bare β-Si3N4(10-10), Br atom (bonded to Si of the surface) of reacted HBr (split into Br (on Si) and H (on N)), coverage 0.76 per nm²
functional: r2SCAN+rVV10
remark: other products may be lower
adsorbate–surface Br–Si bond length: 2.21 Å
height above the topmost non-hydrogen atom of the adsorbate-free surface: 2.6 Å